crystal	space group	system	theory	remark	result
Nb3Se2	-	neutral Nb vacancy defect (Vac_{Nb}) (10-fold site) in a sheet, cell size N_atoms = 45	r²SCAN+SOC	-	electron work function 4.1 eV
TiTa2NbC4	P4/mmm	neutral C vacancy defect (Vac_{C}) (next to 1 Nb, 4 Ta and 1 Ti), cell size N_atoms = 32	optB88-vdW	-	near-Fermi-level density of states (DOS, window half-width ≈ 0.4 eV) 0.342 states/eV per atom
Ga2AlNP2	I-4m2	(100) surface, 7.3 Å film	HSE06	-	calculated minimum direct band gap 1.483 eV
Ta2PtAl3	R-3m	neutral N at an interstitial site (N_{i}), cell size N_atoms = 24	HSE06	-	near-Fermi-level density of states (DOS, window half-width ≈ 0.4 eV) 0.271 states/eV per atom
Y3RhZn2	P4/mmm	neutral Y vacancy defect (Vac_{Y}) (14-fold site), 24-atom supercell, elemental reference states	MS1	doubtful: it includes the strain energy of another functional's geometry	defect formation enthalpy ΔH_f 2.4 eV
Ag2SiSe3	Cmc21	(100) surface, 18.0 Å film	HLE16	-	calculated VBM–CBM gap 1.7 eV
Sc2AsPO6	R3m	-	SevenNet-0 (machine-learned potential)	-	atomic volume 15 Å³/atom
Zn2Sn2P3As	C2	substitutional Si impurity at the P site (Si_{P}) (site 2 of 2), 16.7% Si doping	HSE06	-	calculated largest energy gap near the Fermi level 0.728 eV; calculated E_LUMO − E_HOMO 0.000 eV
(001)-oriented FeIr2 surface	C2/m	12.1 Å thin film	MACE-MPA-0 (machine-learned potential)	not the ground state	surface energy per unit area 2.7 J/m²
Nb6Mn3O11	P-3m1	neutral Nb self-interstitial (Nb_{i}), 40-atom supercell, elemental reference states	r2SCAN	not the ground state	defect formation enthalpy ΔH_f 2.7 eV
Ir2Si	Pnma	substitutional Ni impurity at the Si site (Ni_{Si}), sublattice concentration 1/8	MACE-MPA-0 (machine-learned potential)	-	substitution energy E_sub 2.1 eV
Zn3SSeTe	Imm2	(100) surface, 10.1 Å film	HSEsol	doubtful: it includes the strain energy of another functional's geometry	surface energy per unit area 0.4 J/m²
Ta2WMn	Pmma	-	AM05	-	E_form -0.1 eV/atom
In2SbP	P-4m2	-	r2SCAN	-	incompressibility 53 GPa
LaRh2P2	P4/nmm	neutral La vacancy, 40-atom cell	SCAN	-	near-Fermi-level density of states (DOS, window half-width ≈ 0.4 eV) 0.539 states/eV per atom
Sr2PtZn7	C222	substitutional Au impurity at the Zn site (Au_{Zn}) (site 4 of 5), sublattice concentration 1/21	r²SCAN+rVV10	-	near-Fermi-level density of states (DOS, window half-width ≈ 0.4 eV) 0.437 states/eV per atom
(11-20)-oriented CoCuSnBi surface	P3m1	4.1 Å thin film	r²SCAN+rVV10	-	electron work function 4.4 eV
A15 V3Au	Pm-3n	substitutional Ga impurity at the vanadium site (Ga_{V}), sublattice concentration 1/24	MACE-MPA-0 (machine-learned potential)	-	substitution energy E_sub 0.0 eV
Ba9Ge4O	C2/m	neutral Ge vacancy defect (Vac_{Ge}), cell size N_atoms = 28	r2SCAN	-	mean radial displacement of the defect's first coordination shell (positive outward) 0.118 angstrom; largest displacement of a host atom 0.466 angstrom
Ag2CuSbS4	I-42m	-	r²SCAN+SOC	-	near-Fermi-level density of states (DOS, window half-width ≈ 0.4 eV) 0.177 states/eV per atom
Nb3Cr5N4	P4mm	substitutional vanadium impurity at the Cr site (site 2 of 5), sublattice concentration 1/20	r2SCAN	doubtful	substitution energy E_sub -0.6 eV
SrNb5O8	P4/m	substitutional Ta impurity at the Nb site (Ta_{Nb}) (4-fold site), sublattice concentration 1/10	MS1	-	near-Fermi-level density of states (DOS, window half-width ≈ 0.4 eV) 0.166 states/eV per atom
PbSn4STe4	I4/mmm	-	PET-OMAD-S (machine-learned potential)	-	modulus of rigidity (Hill average) 22.25 GPa; Hill-averaged Young's modulus 57.08 GPa; stiffness matrix element C11 73.17 GPa; stiffness matrix element C12 52.01 GPa; stiffness matrix element C13 4.60 GPa; stiffness matrix element C33 125.1 GPa
Ba4ZnHgO6	Cc	-	r2SCAN	-	atomic volume 18 Å³/atom
HfPd3Te7Se	P3m1	substitutional S impurity at the Te site (S_{Te}) (site 2 of 7), sublattice concentration 1/21	SOGGA	doubtful: it includes the strain energy of another functional's geometry	substitution energy E_sub 0.2 eV
ZrSeTe	P2_1/m	-	HSE06+D3(BJ)	doubtful: it includes the strain energy of another functional's geometry	E_form -1.3 eV/atom
CsLaSTe	R3m	neutral Te vacancy, 28-atom cell	PBEsol	doubtful: the moment doesn't fit the electron count, so bands are partly filled on this k-mesh	net spin magnetic moment per cell 1.386 μB; largest on-site spin moment 0.069 μB
CaMgGa2	Fm-3m	-	PBEsol	-	polycrystalline P-wave velocity 4.447 km/s; aggregate shear-wave velocity V_S 2.523 km/s; Debye temperature Θ_D from the average sound velocity 303.6 K
(001)-oriented Ti4SnTe8 surface	F-43m	11.2 Å thin film	PBEsol	-	calculated VBM–CBM gap 0.0 eV
Ga5Al3Te3Se5	P3m1	-	r²SCAN+D3(BJ)	-	a-axis lattice constant 3.876 angstrom; length of lattice vector c 33.11 angstrom
tantalum(IV) sulfide	R-3m	substitutional Ag impurity at the Ta site (Ag_{Ta}), sublattice concentration 1/8	MACE-MPA-0 (machine-learned potential)	doubtful: it includes the strain energy of another functional's geometry	substitution energy E_sub 3.9 eV
MgZnGa4O8	R3m	neutral O self-interstitial (O_{i}), cell size N_atoms = 28	HSE06	-	largest displacement of a host atom 0.850 angstrom